Calculated properties

CaPd2GeP (space group Fmm2)
functional: DFT-PBEsol
density of states within about 0.4 eV of the Fermi level: 0.460 states/eV per atom

Ca2Pd3AuSi4 (space group P-4m2), neutral Ca vacancy, 40-atom cell
functional: HISS
density of states within about 0.4 eV of the Fermi level: 0.378 states/eV per atom